Computed values

Task: estimate the r2SCAN+D3(BJ)-ATM result for Pd substituting for Ru in RuO2 (P42/mnm) (1 in 8).
Answer: density of states within about 0.4 eV of the Fermi level 0.518 states/eV per atom

Task: estimate the r2SCAN meta-GGA result for the calcium palladium germanide CaPd3Ge2 (P63/mmc, #194).
Answer: density of states within about 0.4 eV of the Fermi level 0.432 states/eV per atom

Task: estimate the EV93 result for Br substituting for O (6-fold site) in T′-La2CuO4 (I4/mmm) (1 in 20).
Answer: density of states within about 0.4 eV of the Fermi level 0.104 states/eV per atom

Q: What does HSE06 hybrid DFT give for a neutral Rh vacancy (14-fold site) in Ru2Rh3CoAl6 (I4/mmm) (24-atom cell)?
A: The density of states within about 0.4 eV of the Fermi level is 0.167 states/eV per atom.

Q: What does WC give for the strontium magnesium copper silicide SrMgCu2Si2 (P-3m1, #164)?
A: The density of states within about 0.4 eV of the Fermi level is 0.399 states/eV per atom.

Q: What does HSE06 hybrid DFT give for neutral Ga on the Zr site (GaZr) (11-fold site) in zirconium gallium antimonide Zr5Ga2Sb (Fmmm, #69) (simulation box of 32 atoms)?
A: The density of states within about 0.4 eV of the Fermi level is 0.748 states/eV per atom.

Q: What does HSE06 hybrid DFT give for a neutral Sr vacancy defect (VSr) (9-fold site) in CoLaMnO7Sr2 (I4mm, #107) (simulation box of 48 atoms)?
A: The density of states within about 0.4 eV of the Fermi level is 0.012 states/eV per atom and the largest spin moment on one atom is 2.716 μB.

Task: estimate the DFT-LDA result for the Hf-V-Mn compound HfVMn4 (F-43m, #216).
Answer: density of states within about 0.4 eV of the Fermi level 1.512 states/eV per atom, spin polarisation near the Fermi level 2.09 % and largest spin moment on one atom 0.170 μB